crystal	symmetry	case	functional	remark	result
monoclinic Sc$_2$SnTe$_4$	C2/m	free holes	HSE06 + SOC	-	thermoelectric power (TEP) at 600 K with doping of 1e+18 per cubic centimetre -5 μV/K; thermoelectric power (TEP) at 600 K with doping of 1e+19 per cubic centimetre 235 μV/K; thermoelectric power (TEP) at 600 K with doping of 1e+20 per cubic centimetre 122 μV/K
hexagonal SrYSi$_4$N$_7$	P6$_3$mc	conduction electrons	HSE06 + SOC	-	thermoelectric power (TEP) at 600 K with doping of 1e+18 per cubic centimetre -520 μV/K; thermoelectric power (TEP) at 600 K with doping of 1e+19 per cubic centimetre -326 μV/K; thermoelectric power (TEP) at 600 K with doping of 1e+20 per cubic centimetre -169 μV/K; thermoelectric power (TEP) at 600 K with doping of 1e+21 per cubic centimetre -64 μV/K
orthorhombic potassium trisulfide	Cmc2$_1$	conduction electrons	HSE06 + SOC	-	thermoelectric power (TEP) at 600 K with doping of 1e+18 per cubic centimetre -583 μV/K; thermoelectric power (TEP) at 600 K with doping of 1e+19 per cubic centimetre -386 μV/K; thermoelectric power (TEP) at 600 K with doping of 1e+20 per cubic centimetre -198 μV/K; thermoelectric power (TEP) at 600 K with doping of 1e+21 per cubic centimetre -55 μV/K
rhombohedral Sr$_2$Hf$_7$O$_{16}$	R$\bar{3}$	conduction electrons	HSE06 + SOC	-	thermoelectric power (TEP) at 600 K with doping of 1e+18 per cubic centimetre -755 μV/K; thermoelectric power (TEP) at 600 K with doping of 1e+19 per cubic centimetre -557 μV/K; thermoelectric power (TEP) at 600 K with doping of 1e+20 per cubic centimetre -358 μV/K; thermoelectric power (TEP) at 600 K with doping of 1e+21 per cubic centimetre -164 μV/K
orthorhombic Cs$_2$Pt$_3$Se$_4$	Fmmm	conduction electrons	HSE06 + SOC	-	thermoelectric power (TEP) at 600 K with doping of 1e+18 per cubic centimetre -708 μV/K; thermoelectric power (TEP) at 600 K with doping of 1e+19 per cubic centimetre -510 μV/K; thermoelectric power (TEP) at 600 K with doping of 1e+20 per cubic centimetre -314 μV/K; thermoelectric power (TEP) at 600 K with doping of 1e+21 per cubic centimetre -124 μV/K
tetragonal tantalum tetratelluride	P4/mcc	conduction electrons	r2SCAN + SOC	The undoped crystal's own electrons and holes change the coefficient by 10 μV/K or more up to 10²¹ per cm³ at 300 K, up to 10²¹ at 600 K and up to 10²¹ at 900 K, and the second set's often at heavier doping and lower temperature too. Those values hang on the overlap, and on giving electrons and holes the same relaxation time. r2SCAN can close a real gap. HSE06 gives these bands no gap	thermoelectric power (TEP) at 600 K with doping of 1e+18 per cubic centimetre -11 μV/K; thermoelectric power (TEP) at 600 K with doping of 1e+19 per cubic centimetre -11 μV/K; thermoelectric power (TEP) at 600 K with doping of 1e+20 per cubic centimetre -11 μV/K; thermoelectric power (TEP) at 600 K with doping of 1e+21 per cubic centimetre -6 μV/K
monoclinic Ba$_2$BiSbO$_6$	C2/m	free holes	r2SCAN + SOC	-	thermoelectric power (TEP) at 600 K with doping of 1e+18 per cubic centimetre 691 μV/K; thermoelectric power (TEP) at 600 K with doping of 1e+19 per cubic centimetre 493 μV/K; thermoelectric power (TEP) at 600 K with doping of 1e+20 per cubic centimetre 297 μV/K; thermoelectric power (TEP) at 600 K with doping of 1e+21 per cubic centimetre 115 μV/K
monoclinic Ge$_2$OF$_5$	C2/m	conduction electrons	HSE06 + SOC	-	thermoelectric power (TEP) at 600 K with doping of 1e+18 per cubic centimetre -510 μV/K; thermoelectric power (TEP) at 600 K with doping of 1e+19 per cubic centimetre -314 μV/K; thermoelectric power (TEP) at 600 K with doping of 1e+20 per cubic centimetre -136 μV/K
tetragonal AgScCr$_2$O$_8$	I$\bar{4}$m2	conduction electrons	HSE06 + SOC	-	thermoelectric power (TEP) at 600 K with doping of 1e+18 per cubic centimetre -620 μV/K; thermoelectric power (TEP) at 600 K with doping of 1e+19 per cubic centimetre -422 μV/K; thermoelectric power (TEP) at 600 K with doping of 1e+20 per cubic centimetre -231 μV/K; thermoelectric power (TEP) at 600 K with doping of 1e+21 per cubic centimetre -88 μV/K
Na2Al(OH)4Cl	P4/nmm	electrons	r2SCAN + SOC	-	thermoelectric power (TEP) at 600 K with doping of 1e+18 per cubic centimetre -485 μV/K; thermoelectric power (TEP) at 600 K with doping of 1e+19 per cubic centimetre -289 μV/K; thermoelectric power (TEP) at 600 K with doping of 1e+20 per cubic centimetre -117 μV/K
monoclinic BaCaGeO$_4$	P2$_1$/m	free holes	HSE06 + SOC	-	thermoelectric power (TEP) at 600 K with doping of 1e+18 per cubic centimetre 750 μV/K; thermoelectric power (TEP) at 600 K with doping of 1e+19 per cubic centimetre 552 μV/K; thermoelectric power (TEP) at 600 K with doping of 1e+20 per cubic centimetre 353 μV/K; thermoelectric power (TEP) at 600 K with doping of 1e+21 per cubic centimetre 148 μV/K
hexagonal lithium niobite	P6$_3$/mmc	conduction electrons	r2SCAN + SOC	-	thermoelectric power (TEP) at 600 K with doping of 1e+18 per cubic centimetre -793 μV/K; thermoelectric power (TEP) at 600 K with doping of 1e+19 per cubic centimetre -595 μV/K; thermoelectric power (TEP) at 600 K with doping of 1e+20 per cubic centimetre -399 μV/K; thermoelectric power (TEP) at 600 K with doping of 1e+21 per cubic centimetre -216 μV/K
Ba2Sr2Bi2S	I4/mmm	holes	r2SCAN + SOC	The undoped crystal's own electrons and holes change the coefficient by 10 μV/K or more up to 10¹⁸ per cm³ at 600 K and up to 10¹⁹ at 900 K, and the second set's often at heavier doping and lower temperature too. Those values hang on the gap, and on giving electrons and holes the same relaxation time. r2SCAN usually makes a gap too narrow. HSE06 gives these bands a gap of 0.60 eV	thermoelectric power (TEP) at 600 K with doping of 1e+18 per cubic centimetre 444 μV/K; thermoelectric power (TEP) at 600 K with doping of 1e+19 per cubic centimetre 340 μV/K; thermoelectric power (TEP) at 600 K with doping of 1e+20 per cubic centimetre 156 μV/K; thermoelectric power (TEP) at 600 K with doping of 1e+21 per cubic centimetre 37 μV/K
Y2CF2	P-3m1	holes	HSE06 + SOC	-	thermoelectric power (TEP) at 600 K with doping of 1e+18 per cubic centimetre 811 μV/K; thermoelectric power (TEP) at 600 K with doping of 1e+19 per cubic centimetre 613 μV/K; thermoelectric power (TEP) at 600 K with doping of 1e+20 per cubic centimetre 415 μV/K; thermoelectric power (TEP) at 600 K with doping of 1e+21 per cubic centimetre 224 μV/K
Ag2TiF6	P-31m	electrons	HSE06 + SOC	The electrons are so heavy that they may hop rather than move in bands, which the calculation assumes	thermoelectric power (TEP) at 600 K with doping of 1e+18 per cubic centimetre -863 μV/K; thermoelectric power (TEP) at 600 K with doping of 1e+19 per cubic centimetre -664 μV/K; thermoelectric power (TEP) at 600 K with doping of 1e+20 per cubic centimetre -466 μV/K; thermoelectric power (TEP) at 600 K with doping of 1e+21 per cubic centimetre -268 μV/K
triclinic C$_{14}$H$_8$Ag$_2$N$_8$	P$\bar{1}$	conduction electrons	HSE06 + SOC	-	thermoelectric power (TEP) at 600 K with doping of 1e+18 per cubic centimetre -643 μV/K; thermoelectric power (TEP) at 600 K with doping of 1e+19 per cubic centimetre -445 μV/K; thermoelectric power (TEP) at 600 K with doping of 1e+20 per cubic centimetre -252 μV/K; thermoelectric power (TEP) at 600 K with doping of 1e+21 per cubic centimetre -81 μV/K